Computed values

orthorhombic Ti2N2O (Cmc21, orthorhombic), uniaxial [100] strain of -1% by LDA+U (remark: doubtful) → hole effective mass (harmonic mean over directions) 1.933 m_0
HfSiO4 (C2/c), on the lattice of GeSiO4 by DFT-PBEsol → hole effective mass (harmonic mean over directions) 1.681 m_0
rhombohedral ordered ZnSn0.5Si0.5O3 (R3, rhombohedral) by DFT-PBE (remark: doubtful) → hole effective mass (harmonic mean over directions) 2.103 m_0
rhombohedral ordered K0.5Li0.5Ta0.5Nb0.5O3 (R3, rhombohedral) by DFT-PBE → hole effective mass (harmonic mean over directions) 1.597 m_0
monoclinic ordered SnS0.25Se0.25Te0.5 (Pm, monoclinic) by rev-vdW-DF2 (remark: doubtful: the gap is so narrow that the bands may be inverted) → hole effective mass (harmonic mean over directions) 0.134 m_0
Ca2OF2 (Cmmm), at 4.5 GPa by DFT (LDA) (remark: doubtful) → hole effective mass (harmonic mean over directions) 2.472 m_0
orthorhombic LaF3 (Pnma, orthorhombic) by DFT-PBEsol (remark: doubtful: the result may have an error that comes from the set-up or the analysis) → hole effective mass (harmonic mean over directions) 7.321 m_0
rhombohedral CsKH6SnO6 (R3, rhombohedral), +3% biaxial strain in (0001), no Poisson relaxation by GLLB-SC (remark: doubtful) → hole effective mass (harmonic mean over directions) 4.197 m_0
orthorhombic GeSi2O6 (C222, orthorhombic) by GLLB-SC (remark: doubtful) → hole effective mass (harmonic mean over directions) 3.209 m_0
monoclinic KH2PO3S (Cm, monoclinic), +2% equibiaxial strain in (100) by DFT-PBEsol (remark: doubtful) → hole effective mass (harmonic mean over directions) 7.454 m_0
tetragonal Fe2Si3 (P-4c2, tetragonal) by DFT-PBEsol (remark: doubtful: the gap is so narrow that the bands may be inverted) → hole effective mass (harmonic mean over directions) 0.547 m_0
monoclinic ordered Hg0.5Zn0.5Ga2S4 (C2, monoclinic), pressurized to 3 GPa by DFT (r2SCAN) → hole effective mass (harmonic mean over directions) 0.463 m_0
trigonal Mg2ZnO3 (P-3m1, trigonal) by WC → hole effective mass (harmonic mean over directions) 1.105 m_0
monoclinic ordered Mg0.25Cd0.25Zn0.5O (Pm, monoclinic), +2% equibiaxial strain in (100) by DFT-PBE (remark: doubtful) → hole effective mass (harmonic mean over directions) 0.517 m_0
BaCaSn2O6 (P4/mmm) by PW91 (remark: doubtful) → hole effective mass (harmonic mean over directions) 1.074 m_0
tetragonal Pb2HfSnO6 (P4/mmm, tetragonal) by DFT-PBEsol (remark: doubtful) → hole effective mass (harmonic mean over directions) 1.642 m_0